First-principles data

* SnPbO₂ (Pmma), nanosheet, thickness 1 layer: rev-vdW-DF2 cleavage energy 0.33 J/m2
* AuCu3-type Pd₃La: GGA-PBE density of states within about 0.2 eV of the Fermi level 0.246 states/eV per atom, mean Fermi velocity 7.438 10⁵ m/s
* Ga₂In₂Te₃S (R3m): MACE-MPA-0+D3(BJ) (machine-learned potential) elastic constant C44 12.79 GPa, highest zone-centre vibration of the computed cell 240.4 cm⁻¹, Poisson's ratio (Hill average) 0.250
* TaHf₃Si₈ (C222), point defect V_Si⁰ (next to 4 Hf, 9 Si and 1 Ta), 24-atom supercell, elemental reference states: r²SCAN formation energy 2.12 eV
* VMoWS₆ (Cm), nanosheet, thickness 1 layer: vdW-DF-cx cleavage energy 0.53 J/m2
* Sc5InN6 (C2/m): SevenNet-0 (machine-learned potential) (remark: without LO-TO splitting) highest zone-center phonon 574 cm-1
* Pt₂GeSi (P2₁/m): RPBE density of states within about 0.2 eV of the Fermi level 0.261 states/eV per atom
* Zn₃MgO₄ (I-42m), point defect Mg_Zn⁰ (site 1 of 2), 32-atom supercell at +2.4% equibiaxial strain parallel to (001), pure elements as reservoirs: SevenNet-0 (machine-learned potential) formation energy -2.38 eV